Computed values

CF2 on the fully Si–H terminated Si(111) surface, undissociated, 0.87 molecules/nm² / r²SCAN+rVV10 (remark: at best metastable, as a reacted form is lower in r2SCAN+rVV10) / shortest non-bonded adsorbate C to surface H distance: 2.51 angstrom / maximum adsorption-induced C–F bond length change: 0.001 angstrom
aqueous conversion of [Co(NH3)(OH)(H2O)4]⁺ (octahedral, quartet) to [Co(NH3)(OH)(H2O)3]⁺ (trigonal bipyramidal, quartet), reaction balanced with liquid water / LC-ωPBE-D3(BJ)/SMD//B3LYP-D4 with no outer waters (remark: not checked against measurements; a structure keeps a stray imaginary mode) / change in standard Gibbs free energy at 25 °C: -4.2 kJ/mol
isolated system of one neutral oxygen atom and one neutral bismuth atom, spin-polarized (unrestricted), lowest state found / scalar-relativistic r²SCAN / difference between the numbers of majority- and minority-spin electrons at 1.8 Å: 1
amorphous InGaZnO4 of low density (5.24 g/cm³), In atom (bonded to 4 O; 3.72 Å from the defect) at an O vacancy holding one H (charge +1; as H on metal; the missing O was bonded to 2 In, 1 Ga and 1 Zn; nearest metals Ga at 1.8 Å, Zn at 2.0 Å, In at 2.5 Å, In at 3.1 Å and In at 3.7 Å) / DFT-r2SCAN (remark: not checked against measurements; a learned potential made the glass; without the cell's charged background, about 0.2 eV higher per unit of positive charge; with the core hole its sign may differ) / initial-state contribution to the In 1s binding energy shift from the average over In atoms in the defect-free film: -0.14 eV / initial-state ΔBE(In 1s) vs. the same atom without the defect: -0.16 eV
GaF3(01-12) (6-fold coordinated site), reaction Ga* + 3 F* + 2 CH4(g) → Ga vacancy + GaF(CH3)2(g) + 2 HF(g) at a top Ga atom (originally bonded to 6 F), 2.01 nm^2 surface supercell / ωB97M-V//r²SCAN+rVV10 (remark: r2SCAN+rVV10 missed its lab check on which materials etch) / energy of the overall reaction per atom removed: 5.87 eV
tetragonal (P42/nmc) ZrO2 with Sr on 6.25% of the cation sites and compensating vacancies on 3.12% of the O sites, stress-free, one quasi-random Zr30Sr2O62 cell / r²SCAN+rVV10 (remark: this method missed its lab check; functionals disagree widely) / orientationally averaged static dielectric constant, clamped cell: 49.8 / smallest eigenvalue of the static εr tensor at zero strain change: 23.7 / intermediate principal static κ at fixed strain: 48.2 / largest principal static dielectric constant at fixed strain: 77.4
one Al atom replacing one Si atom 0.4 Å under the Si-terminated (10-12) face of NbSi2 / r²SCAN+rVV10 on rescaled rev-vdW-DF2 geometries (remark: the same calculation in rev-vdW-DF2 missed its lab check on pure metals) / substitution energy E_sub (Al on the Si site, elemental solid reference states): 0.38 eV / solute segregation energy (zero at the corresponding site 4.1 Å deep, negative where this site is more stable): 0.05 eV
TaHCp2(NH) adsorbed on N-terminated ε-TaN(10-11) / r²SCAN+rVV10//rev-vdW-DF2 (remark: the same calculation in rev-vdW-DF2 missed its lab check) / formation energy (reference phases: Ta(s), CH4(g), NH3(g), H2(g)): 7.66 eV
amorphous indium-zinc oxide (1:1 In:Zn), In atom (neighbours O at 2.16, 2.22, 2.22, 2.25, 2.26 and 2.28 Å; nearest metal Zn at 2.89 Å; 4.84 Å from the defect) at an O vacancy (charge +1; the missing O was bonded to 1 In and 2 Zn; nearest metals Zn at 1.7 Å, Zn at 2.0 Å, In at 2.4 Å, In at 3.4 Å and Zn at 3.6 Å) / HSE06 on r²SCAN geometries (remark: a learned potential made the glass; the structure isn't a minimum in HSE06; it may ionize in a larger cell; this form is never the stable one in HSE06) / s-projected atomic spin population (PAW sphere): 0.004 electrons / np↑ − np↓ within the atomic PAW sphere: 0.001 electrons / d contribution to the atomic spin moment inside the PAW sphere: 0.000 electrons
B2 PdBe (Pm-3m), relaxed using the r2SCAN functional / LAK (remark: the lattice has imaginary phonons at 295 K in one or more functionals) / vF (Fermi-surface average): 8.72 ×10⁵ m/s
splitting of a free SiFCl2I molecule into neutral SiFClI and Cl fragments / ωB97M-V//ωB97X-D3(BJ) (remark: not checked against measurements) / bond dissociation energy D_0: 4.73 eV
Al_i in amorphous Si2N2O, EF halfway between the valence and conduction band edges / DFT-r2SCAN (remark: not checked against measurements; a learned potential made the glass; the guest binds to a flaw of the glass in some cells) / stable charge state q: 1 e
cobalt silicide (CoSi2) (Fm-3m), isolated 0.75 nm thick (110) slab, slab of 4 atomic layers, ordered F adlayer (5 atoms/nm²) on the top surface, 300 K, transport along [001] / RPBE on rescaled r²SCAN geometries (remark: not checked against measurements) / ballistic conductance per unit width: 3.31 G₀/nm / ballistic conductance per unit area: 0.337 ×10¹⁵ S/m² / ballistic conductance per unit area relative to bulk: 0.428 / relative conductivity σ/σ_bulk (constant-τ approximation, same τ for both): 0.148 / ballistic conductance relative to the clean film along the same crystal direction: 0.519
amorphous In-Ga-Zn oxide (In:Ga:Zn = 10:1:1), O atom (bonded to 4 In at 2.12 to 2.40 Å), defect-free, quenched sample 4 / HSE06 on r²SCAN geometries (remark: such values missed their lab check; a learned potential made the glass) / C_Q(¹⁷O): 2.55 MHz
splitting of Ru(CO)5* into Ru(CO)4* and CO* on the RuAl(100) surface with aluminum as the outermost layer / harmonic transition-state theory on rev-vdW-DF2 (remark: this method missed its lab check on barriers) / log10 of the rate constant of the forward reaction in s⁻¹ at 200 °C: 11.8 / log10 of the rate constant of the forward reaction in s⁻¹ at 300 °C: 12.4 / log10 of the rate constant of the forward reaction in s⁻¹ at 400 °C: 12.8 / log10(k_rev/s⁻¹) at 300 °C, per site at unit coverages: 6.9 / log10 of the fraction of gas-phase collisions with the surface that lead to reaction at 300 °C: 0.0
pristine W(110), reaction Hf(OiPr)4 → C12H27HfO4* + H* (by C-H scission; Hf(OiPr)4 = tetraisopropoxohafnium), simulation cell cross-section 1.48 nm² / r²SCAN+rVV10 / C–H separation at the saddle point for the bond that breaks: 1.47 angstrom / lower bound on the magnitude of the imaginary vibrational frequency at the transition state: 1146 cm-1 / zero-point energy correction to the transition-state energy relative to the separated reactants: -0.18 eV